Computed values

## In6AlPSb6 (space group P1), neutral Sb vacancy (site 6 of 6), 28-atom cell, from the pure elements
DFT-LDA results
remark: doubtful: it includes the strain energy of another functional's geometry
defect formation energy: 2.67 eV